Computed values

Q: What does transition-state theory on rev-vdW-DF2//r²SCAN+rVV10 give for RuO4 adsorbed on a full inhibitor layer of benzenethiol (bound by PhSH → C6H5* + S* + ½ H2; 1.9 per nm²), less one molecule per cell, on bare Ru(0001) (1.57 nm² cell, gas at 10 Pa) (remark: not checked against measurements; with estimated vibrations)?
A: The log10 of the equilibrium fractional coverage by the intact molecule, ignoring reactions (250 °C) is 0.0.